Formula & Case & Theory & Remark & Base-10 logarithm of the rate constant for desorption of the intact molecule in s⁻¹ at 150 °C & Base-10 logarithm of the rate constant for desorption of the intact molecule in s⁻¹ at 250 °C & Base-10 logarithm of the rate constant for desorption of the intact molecule in s⁻¹ at 350 °C & Base-10 logarithm of the rate constant for desorption of the intact molecule in s⁻¹ at 450 °C \\
\hline
methylated amorphous SiO2 (a model of SiOCH), with 2.8 Si-CH3 and 1.4 OH per nm², carrying the product of O-H* + MoO2Br2 → O-MoO2Br* + HBr & H2 adsorbed, 1.45 nm² cell & transition-state theory on HSE06-D3(BJ)//r²SCAN+rVV10 & not checked against measurements; one patch of a glass that a learned potential made; the slab may have a lower form & 12.4 & 12.4 & 12.4 & 12.3 \\